Calculated properties

compound, space group, method, elastic shear modulus [GPa], Young's modulus [GPa], Poisson ratio (ν), density [g/cm^3], bulk modulus of elasticity [GPa], universal anisotropy index A^U
Pd8Au3, "C2/m, #12", DFT (r2SCAN), 43.2, 120, 0.39, 13.9, 175, 1.7